Computed values

DD-PBE0 on HSE06 geometries predicts that a complex of hydrogen in an interstitial position and an aluminum substitutional on hafnium in monoclinic hafnium(IV) oxide (space group P21/c) (charge +1, spin 1/2, about C1 symmetry, nucleus: Hf with 7 O at 2.01 to 2.29 Å, 2.13 Å from the atom with the most spin) (remark: a lower, rearranged state exists; the isotropic part lacks core polarization) has a ¹⁷⁷Hf Fermi contact hyperfine interaction of -20.8 MHz and a ¹⁷⁷Hf anisotropic hyperfine parameter b (A∥ = a + 2b) of -0.71 MHz.